Simulation summary

| Crystal | Space group | System | Theory | Remark | Phonon mean-free-path threshold below which 50% of heat conduction occurs [nm] |
|---|---|---|---|---|---|
| ZnInGaO4 | R3m | interstitial Fe, ordered model, charge +3, 5 unpaired electrons, no free-carrier scattering, 1e20 defects/cm³, 300 K, relaxation-time approximation | r2SCAN + T-matrix and Boltzmann transport | this method missed its lab check on dopants that give free carriers; the defect's scattering is probably a little low; leaves out scattering by the defect's spin or reorientation; the real, disordered material conducts heat much less well | 310 |
| monoclinic ZrO2 | P21/c | Sn on Zr's site, neutral, 1e20 defects/cm³, 300 K, relaxation-time approximation | HSE06 (partly with r2SCAN force constants) + T-matrix and Boltzmann transport | the same calculation in r2SCAN missed its lab check; the host's anharmonic force constants fit less well than usual | 20 |